Simulation summary

crystal & space group & system & functional & remark & result \\
\hline
(OH + H)/Si(100)-(2×1) (one pair per dimer, all OH on one side of the row) & - & O atom (in CO; bonded to C) of reacted CO (inserted into a surface Si-Si bond), coverage 0.85 per nm² & r²SCAN on r²SCAN+rVV10 geometries & other products may be lower & ground-state Bader charge of O -1.11 e \\
hydroxylated m-ZrO$_{2}$($\bar{1}$11) (4.5 bridging OH nm⁻²) & - & reaction O-Zr(C5H5)(NMe2)2* + O3 → O-Zr(NMe2)2(C5H5O3)* (oxidant's insertion; following O-H* + ZrCp(NMe2)3 → O-Zr(C5H5)(NMe2)2* + HNMe2; the grafted Zr is bonded to two O of the surface), 1.33 nm² cell & rev-vdW-DF2//r²SCAN+rVV10 & not checked against measurements; a higher saddle may lie on the way; one determinant describes ozone poorly & transition-state energy relative to the separated reactants -0.02 eV; reverse barrier 0.93 eV \\
AlH3(N(CH3)3) adsorbed on Al/Ni-terminated NiAl(110) precovered with 8.5 CO per nm² & - & 0.94 nm² cell & optB88-vdW//rev-vdW-DF2 & the same calculation in rev-vdW-DF2 missed its lab check on clean surfaces & adsorption energy, with more negative values meaning stronger binding -0.92 eV; change in adsorption energy relative to the clean surface (positive = weaker binding) 0.91 eV \\
reaction Ir(MeCp)(chd)* → Ir(cyclo[C(CH2)CHCHCHCH])(chd)* + H* on Ir(111) precovered with 1.2 (MeCp) per nm² & - & 1.61 nm² cell, chd: 1,3-cyclohexadiene & harmonic transition-state theory on optB88-vdW//rev-vdW-DF2 & the same calculation in rev-vdW-DF2 missed its lab check on clean surfaces' barriers; may be too fast, as any rise to the separated fragments isn't counted & log10 k$_{fwd}$ (s⁻¹) at 200 °C 3.9; log10 k$_{fwd}$ (s⁻¹) at 300 °C 5.4; log10 k$_{fwd}$ (s⁻¹) at 400 °C 6.5 \\
a-Si$_{3}$N$_{4}$ with an areal density of 4.3 per nm² for NH$_{2}$ and 4.3 per nm² for NH & - & tricarbonyl(trimethylenemethane)ruthenium adsorbed on a full inhibitor layer of hexafluoroacetylacetone (enol) (bound by Hhfac + NH2* → C5HO2F6* + NH3; 1.7 per nm²), 1.16 nm² cell, gas at 10 Pa & transition-state theory on HSE06-D3(BJ)//r²SCAN+rVV10 & not checked against measurements; one patch of a glass that a learned potential made; the slab has a lower form; with estimated vibrations & log10 of the equilibrium fractional coverage by the intact molecule at 250 °C, ignoring reactions -10.2 \\
bare Cu(111) & - & reaction RuCp2 → C10H9Ru* + H* (by C-H scission; RuCp2 = bis(cyclopentadienyl)ruthenium) at a full inhibitor layer of acetic acid (bound by AcOH → C2H3O2* + ½ H2; 6.7 per nm²), less one molecule per cell,, 1.48 nm² cell & rev-vdW-DF2//r²SCAN+rVV10 & not checked against measurements; the inhibitors move aside, over an unknown barrier & reaction energy to the adsorbed products, relative to the separated reactants 1.98 eV \\
pair of neutral Pt and Bi atoms in vacuum & - & lowest electronic state found, relative to the separate atoms & scalar-relativistic LDA & not checked against measurements; lacks spin-orbit coupling, which matters here & interaction energy at a separation of 2 Å -1.414 eV; interaction energy at a separation of 2.2 Å -3.993 eV; interaction energy at a separation of 2.4 Å -4.511 eV \\
SiO$_{2}$-covered Si(110) & - & Si atom (bonded to 1 O at 1.67 Å and 3 Si at 2.32 to 2.35 Å; 4.1 Å from the defect's centre; 1.0 Å into the Si from the interface) at a Si vacancy (charge 0; 1.0 Å into the Si from the interface) in a stack & PBEsol ΔSCF on HSE06 geometries & atoms' shifts narrowly missed their lab check; one small model of the interface; atoms move off their sites; the frozen core made Si's shifts 12% too large in test molecules; not converged with the cell's size & Si 2p CLS vs. the same atom with the defect absent -0.03 eV; Si 2p initial-state shift referenced to the same atom without the defect -0.02 eV \\
gaseous AlH2(SH) & - & name: dihydrido(sulfanyl)aluminium & binary-encounter-Bethe (BEB) theory on Hartree-Fock orbitals with an ωB97M-V threshold & not checked against measurements & total electron-impact ionization cross section at 100 eV 7.22 Å²; total electron-impact ionization cross section at 200 eV 5.29 Å²; total electron-impact ionization cross section at 500 eV 2.91 Å²; total electron-impact ionization cross section at 1000 eV 1.72 Å² \\
reaction Ru(tmm)* → Ru* + tmm* on Ru(10-11) & - & tmm: trimethylenemethane & harmonic transition-state theory on rev-vdW-DF2 & this method missed its lab check on barriers; an earlier saddle may be higher & log10 k$_{fwd}$ (s⁻¹) at 200 °C 9.9; log10 k$_{fwd}$ (s⁻¹) at 300 °C 10.4; log10 k$_{fwd}$ (s⁻¹) at 400 °C 10.8; log10(k$_{rev}$/s⁻¹) at 300 °C, per site at unit coverages 9.3 \\
PtAl & P2$_{1}$3 & freestanding 1.71 nm (100) film, 14 atomic layers, both faces Al/Pt-terminated and cut 0.92 Å above the next Al/Pt layer & RPBE on rescaled r²SCAN geometries & this method missed its lab check on elements' work functions & electron work function 4.33 eV \\
single Cu adatom on θ-TaN(0001), with a full layer of NH in the places of the next N & - & - & r²SCAN+rVV10 & this method missed its lab check on metal adatoms; the program warned about an electronic state; the slab's magnetism may be an artefact; an idealized termination & adatom adsorption energy, E$_{ads}$ = E(slab+atom) − E(slab) − E(atom) -2.009 eV \\
aqueous conversion of C10H14N2O8²⁻ (singlet, protonated at amine N ×2) to C10H14N2O8²⁻ (singlet, closed by a hydrogen bond from an acidic OH to another of its oxygens, protonated at amine N and carboxyl O) & - & ligand, in any protonation state: ethylenediaminetetraacetate & PBE0-D3(BJ)/SMD//B3LYP-D4 with no outer waters & not checked against measurements & ΔG°(25 °C) 4.9 kJ mol⁻¹ \\
rhombohedral BaTiO3 & R3m & C on Ti's site & HSE06 & the carriers may be the host's own; a charge may not be stable & q$_{max}$ (stable charge states) 4 e \\
wurtzite GaN & - & N$_{i}$-N$_{i}$, charge +1, spin 1/2, about C1 symmetry, nucleus: Ga with 4 N at 1.85 to 2.01 Å and 2 Ga at 2.72 to 2.73 Å, 1.85 Å from the atom with the most spin & PBEsol on HSE06 geometries & the sign means little, as η is near 1 & nuclear quadrupole coupling constant (NQCC) of gallium-69 51.9 MHz \\
gas-phase dissociation ZnMe(OCH2CF3) → ZnMe + OCH2CF3 & - & - & PBE0-D3(BJ)//ωB97X-D3(BJ) & not checked against measurements & bond strength (BDE, 0 K) 3.78 eV \\